DFT results

[BEEF-vdW on rescaled rev-vdW-DF2 geometries] molybdenum incorporated at one Si lattice site 0.4 Å beneath the ZrSi2(021) surface (Si-terminated), axes c < a < b, Mo relaxes off the site (remark: the same calculation in rev-vdW-DF2 missed its lab check on pure metals; a host atom moved far off its site): Mo-for-Si substitution energy vs. solid molybdenum and silicon = 1.60 eV, energy of segregation from the corresponding site 5.3 Å deep to this site (negative if favorable) = -1.06 eV
[r2SCAN + transition-state theory with a kT/h prefactor] interfacial Si dangling bond with two Si and one Ge neighbours at HfO2/SiO2 on Si0.75Ge0.25(001) coherently strained to Si, 0.4 Å into the Si0.75Ge0.25 from interface 1, the upper (001) face of Si0.75Ge0.25 against SiO2, total charge +1, reaction: Si-H + H in a bond of the channel → bare Si + H2 (remark: one path at one site in one model; the same calculation in HSE06 missed its lab check): log10(k_rev/s⁻¹) with zero-point energy correction at 125 °C = 4.9, log10(k_rev/s⁻¹) with zero-point energy correction at 400 °C = 8.4
[r2SCAN ΔSCF on r2SCAN+rVV10 geometries] bare amorphous InGaZnO4 substrate, surface O atom (bonded to In, and to C and Al of the adsorbate; 0.7 Å above the adsorbate-free surface's top heavy atom) beside reacted AlMe2Cl (split into CH3AlCl (on O) and CH3 (on O)), adsorbed at an areal density of 0.86/nm² (remark: its lab check passed, but had no case like this; one small patch, and a learned potential made the glass; other products may be lower): binding energy E_b of the oxygen 1s level with respect to the vacuum level of the surface without adsorbates (calibrated to one measured line) = 538.15 eV, O 1s core-level shift with respect to the substrate line = 2.11 eV, initial-state contribution to the O 1s core-level shift relative to the substrate peak = 1.03 eV, final-state component of the O 1s CLS (referenced to the substrate line) = 1.08 eV
[PBE0-D3(BJ)] gaseous NbF5(PMe3): d_min(Nb-F), central atom to ligand = 1.856 angstrom, longest niobium-fluorine distance from centre to ligand = 1.872 angstrom, Nb-P bond length (central atom to ligand) = 2.713 angstrom, partial charge on the central Nb from IAO population analysis = 2.06 e, atoms-in-molecules (AIM) charge of the central Nb atom = 3.06 e
[RPBE//rev-vdW-DF2] reaction SiH2Cl2* → SiH2Cl* + Cl* on Si-terminated C54-TiSi2(111) precovered with 10.3 Cl per nm², surface cell area 1.36 nm² (remark: the surface itself rearranges; the layer rearranges into a lower form than its reference; an adsorbed state may be short-lived; the layer has a lower arrangement that the search missed; counts from the reactant's rearranged layer; may include a further rebuilding of the surface; only an estimate, as no saddle converged): E_a,rev (from separately adsorbed products) = 2.78 eV
[harmonic transition-state theory on RPBE//rev-vdW-DF2] NH2N* → NH2* + N* on Ir(111): log₁₀ of the forward rate constant k_f (s⁻¹) at 200 °C = 6.3, log₁₀ of the forward rate constant k_f (s⁻¹) at 300 °C = 7.5, log₁₀ of the forward rate constant k_f (s⁻¹) at 400 °C = 8.3, log₁₀(k_−1/s⁻¹), reverse step, per site with θ = 1 for each reacting adsorbate, T = 300 °C = 0.3
[r2SCAN-D4//ωB97X-D3(BJ)] gas-phase dissociative ionization e⁻ + (SiMe2O)3 → C5H15O3Si3 (SMILES C[Si]1O[Si](C)(C)O[Si](C)(C)O1) + CH3⁺ + 2 e⁻, parent molecule: hexamethylcyclotrisiloxane (remark: not checked against measurements): thermodynamic threshold energy at 0 K = 13.92 eV
[r2SCAN+rVV10//rev-vdW-DF2] adlayer of dmap on Al/Ni-terminated NiAl(110), 1.64 nm² cell, dmap: 1-dimethylamino-2-propoxide (remark: not checked against measurements; the surface itself rearranges; at best metastable in rev-vdW-DF2; a forced packing, past saturation): adsorbate formation energy, averaged over the adlayer at 4.9/nm², with respect to CH4(g), H2O(g), NH3(g) and H2(g) = 4.82 eV
[r2SCAN + spin-orbit coupling] CaIn2Ni (Cmcm), geometry optimized at the r²SCAN level, axis convention a < c < b: average Fermi velocity = 6.32 ×10⁵ m/s
[LAK on r2SCAN geometries] amorphous In-Ga-Zn-O (In:Ga:Zn = 2:2:1), O atom (bonded to 4 In at 2.08 to 2.19 Å), quenched, defect-free, sample ID 7 (remark: such values missed their lab check; a learned potential made the glass): NQCC C_Q for ¹⁷O = 1.19 MHz
[HSE06 on r2SCAN+rVV10 geometries] Pbca-HfO2 (antipolar orthorhombic polymorph), epitaxially strained to the (101) plane of the polar phase at 0% biaxial strain, in its own lowest-energy orientation (remark: not checked against measurements): relative energy with respect to the ferroelectric Pca2_1 film = -14.2 meV per formula unit
[harmonic transition-state theory on rev-vdW-DF2] the reaction SiF4* → SiF3* + F* on Si-terminated Mo3Si(110) (remark: this method missed its lab check on barriers): log₁₀ of the forward rate constant k_f (s⁻¹) at 200 °C = 5.0, log₁₀ of the forward rate constant k_f (s⁻¹) at 300 °C = 6.1, log₁₀ of the forward rate constant k_f (s⁻¹) at 400 °C = 7.0, log₁₀(k_−1/s⁻¹), reverse step, per site with θ = 1 for each reacting adsorbate, T = 300 °C = 2.5, log₁₀ of the surface reaction probability per collision from the gas phase at 300 °C = -7.1